Simulation summary

When the band of the bend of CH bonded to two C and Hf (mixed with the C-C stretch of CH bonded to two C and Hf; the 3rd highest in wavenumber of 5 such; 2 modes per cell) at the reacting site before the step O-H* + O-Hf(C5H5)(NMe2)2* → (O)2Hf(C5H5)(NMe2)* + HNMe2 (earlier: HfCp(NMe2)3 binds at O-H and loses NMe2 as HNMe2) on amorphous SiO2 with 4.1 OH per nm² (1.5 nm² cell) is calculated with r²SCAN+rVV10 (remark: one small patch, and a learned potential made the glass), the participation of the named motion in the band is 58 %.

We ran r²SCAN+rVV10 on the band of the skeletal bend at N bonded to two C and Hf (mixed with the motion of the slab's own bonds; skeletal bend at Hf bonded to three N and two Si; 2 modes per cell) at the reacting site after the step Hf(NEtMe)4 → Hf(NEtMe)3* + NEtMe* on pristine Si(100) in the p(2×2) asymmetric-dimer structure (1.2 nm² cell) (remark: the product may have lower forms) and found that its participation of the named motion in the band is 31 %.